{"formula": "N3SiTi4", "sg": "P63/mmc, No. 194", "xc": "anisotropic Eliashberg theory in r2SCAN", "anisotropic Eliashberg T_c (r2SCAN) [K]": 7.1}
{"formula": "GeO3Ti", "sg": "R-3, No. 148", "xc": "DFT-r2SCAN", "enthalpy of formation [eV atom⁻¹]": -2.45}